Formula, Space group, System, Theory, Remark, Result
Hf4CN3, R-3m, interstitial He, r2SCAN meta-GGA, -, binding energy for single-He insertion -4.13 eV; partial atomic volume of a single added He atom 5.4 Å³; change in the cell's net magnetic moment due to a single helium interstitial 0.00 Bohr magnetons
CaLa₂Ni₆, No. 164, He at an interstitial site (Heᵢ), r2SCAN meta-GGA, -, binding energy for single-He insertion -2.51 eV; partial atomic volume of a single added He atom 8.6 Å³; change in the cell's net magnetic moment due to a single helium interstitial 0.00 Bohr magnetons
Hf2Zr2O, P4/mmm, interstitial He, r2SCAN meta-GGA, in a cell of 20 atoms, binding energy for single-He insertion -2.80 eV; partial atomic volume of a single added He atom 6.2 Å³
Ti2SiC, P63/mmc, interstitial He, r2SCAN meta-GGA, -, binding energy for single-He insertion -3.09 eV; partial atomic volume of a single added He atom 8.7 Å³; change in the cell's net magnetic moment due to a single helium interstitial 0.00 Bohr magnetons
orthorhombic NiSiTi, -, He at an interstitial site (Heᵢ), r2SCAN meta-GGA, -, binding energy for single-He insertion -3.74 eV; partial atomic volume of a single added He atom 6.0 Å³; change in the cell's net magnetic moment due to a single helium interstitial 0.00 Bohr magnetons
L12 Cu3Ag, Pm-3m, interstitial He, r2SCAN meta-GGA, -, binding energy for single-He insertion -2.68 eV; partial atomic volume of a single added He atom 13.4 Å³; change in the cell's net magnetic moment due to a single helium interstitial 0.00 Bohr magnetons
Nb5Si2As, I4/mcm, interstitial He, r2SCAN meta-GGA, -, binding energy for single-He insertion -3.83 eV; partial atomic volume of a single added He atom 4.5 Å³; change in the cell's net magnetic moment due to a single helium interstitial 0.00 Bohr magnetons
Sc4ZnGa3, R-3m, interstitial He, r2SCAN meta-GGA, in a cell of 24 atoms, binding energy for single-He insertion -2.62 eV; partial atomic volume of a single added He atom 9.9 Å³
TiP-type hafnium phosphide, -, He at an interstitial site (Heᵢ), r2SCAN meta-GGA, -, binding energy for single-He insertion -2.57 eV; partial atomic volume of a single added He atom 6.1 Å³; change in the cell's net magnetic moment due to a single helium interstitial 0.00 Bohr magnetons
InPd₆Ta, No. 123, He at an interstitial site (Heᵢ), r2SCAN meta-GGA, in a cell of 16 atoms, binding energy for single-He insertion -3.79 eV; partial atomic volume of a single added He atom 12.9 Å³
C₂TaV₂, No. 166, He at an interstitial site (Heᵢ), r2SCAN meta-GGA, -, binding energy for single-He insertion -3.43 eV; partial atomic volume of a single added He atom 5.3 Å³; change in the cell's net magnetic moment due to a single helium interstitial 0.00 Bohr magnetons
La₂MgO₆Ru, No. 148, He at an interstitial site (Heᵢ), r2SCAN meta-GGA, -, binding energy for single-He insertion -1.96 eV; partial atomic volume of a single added He atom 7.7 Å³; change in the cell's net magnetic moment due to a single helium interstitial 0.00 Bohr magnetons
MoPt3Si4, Pnma, interstitial He, r2SCAN meta-GGA, -, binding energy for single-He insertion -2.96 eV; partial atomic volume of a single added He atom 5.5 Å³; change in the cell's net magnetic moment due to a single helium interstitial 0.00 Bohr magnetons
Al₆NbZr, No. 123, He at an interstitial site (Heᵢ), r2SCAN meta-GGA, -, binding energy for single-He insertion -3.47 eV; partial atomic volume of a single added He atom 9.2 Å³; change in the cell's net magnetic moment due to a single helium interstitial 0.00 Bohr magnetons
Ca₂Ga₅Ni₃, No. 72, He at an interstitial site (Heᵢ), r2SCAN meta-GGA, -, binding energy for single-He insertion -1.90 eV; partial atomic volume of a single added He atom 6.5 Å³; change in the cell's net magnetic moment due to a single helium interstitial 0.10 Bohr magnetons
Hf₆N₅, No. 12, He at an interstitial site (Heᵢ), r2SCAN meta-GGA, -, binding energy for single-He insertion -3.45 eV; partial atomic volume of a single added He atom 4.4 Å³; change in the cell's net magnetic moment due to a single helium interstitial 0.00 Bohr magnetons